DFT results

1. perovskite CaTiO3 with 4 Sr for Ca and 4 Zr for Ti in 8 formula units, one quasi-random cell, stress-free, space group P1: DD-PBE0 on r2SCAN+rVV10 geometries (remark: not checked against measurements) calculated band gap 4.5 eV
2. near-interface V_O plus H for SiO2 on Si(001) (interface model 3), 0.3 Å from interface 1 on the Si side: HSE (remark: one site in one model) net spin moment (charge state 0) 1 μB, length of the H atom's shortest bond, to Si (charge state 0) 1.489 Å, intrinsic atomic orbital (IAO) charge of the H atom (charge state 0) -0.11 e, largest Hirshfeld spin of one atom, on Si (charge state 0) 0.48 μB
3. isolated W adatom on 2% biaxially compressed free-standing monolayer 2H-WSe2: rev-vdW-DF2 (remark: the same atoms are lower as another defect; not checked against measurements) binding energy of the free neutral atom to the sheet (positive if bound) 1.26 eV
4. aqueous wet-etch step in which two HF together break the Si-O bond of the SiO2 model Si(OSiH3)(OH)2-OH, 3 extra explicit H2O, [preassociated etchant] = 1 M, associative alternative to the lowest-energy path found: LC-ωPBE-D3(BJ)/SMD//B3LYP-D4 (remark: this method missed its lab check) Gibbs energy barrier at 25 °C (largest rise from the reactants or any minimum reached first) 66.6 kJ/mol
5. (Y, V)-codoped t-HfO2 (P42/nmc) with dopants on 9.38% and 9.38% of cation sites, respectively, no applied stress, one SQS realization with cell contents Hf26Y3V3O64: GGA-PBEsol (remark: the same calculation in r2SCAN+rVV10 missed its lab check; the tetragonal cell is distorted, and is tetragonal only on average; the cell is held, and may deform if free) mean static permittivity (at fixed strain) 38.7, lowest principal static permittivity (at fixed strain) 24.9, middle principal static permittivity (at fixed strain) 42.1, highest principal static permittivity (at fixed strain) 49.2
6. amorphous In-Ga oxide (In:Ga = 1:1), Ga atom (bonded to 4 O; 3.93 Å from the defect) at an O vacancy holding two H (charge 0; as two H on metals; the missing O was bonded to 2 In and 2 Ga; nearest metals Ga at 2.2 Å, Ga at 2.2 Å, In at 2.3 Å, In at 2.8 Å and In at 3.4 Å): r²SCAN (remark: such values missed their lab check; a learned potential made the glass) quadrupole coupling C_Q of ⁷¹Ga 10.0 MHz, field-gradient asymmetry η 0.28
7. interstitial hydrogen near the interface between amorphous Al2O3 and bixbyite In2O3(001), on the a-Al2O3 side, 4.9 Å from interface 2, bonds: 1 O at charge +1, 2 Al at charge -1: TASK (remark: one site in one model; its depth differs with its charge; the same calculation in HSE06 missed its lab check) effective correlation energy U (charge 0) -2.99 eV
8. Mg_4 on TiN(111):O, with O in all sites of the next N layer, lowest total energy among the structures sampled, no cluster-surface reaction: r2SCAN+rVV10 (remark: this method missed its lab check; an idealized termination) binding energy per atom against isolated adatoms (positive if bound) -0.35 eV, energy to detach one atom as an isolated adatom -0.72 eV, energy per atom relative to the bulk metal -0.60 eV, binding energy per atom against free atoms (positive if bound) 2.42 eV, energy to split into adsorbed clusters of 2 and 2 atoms -0.57 eV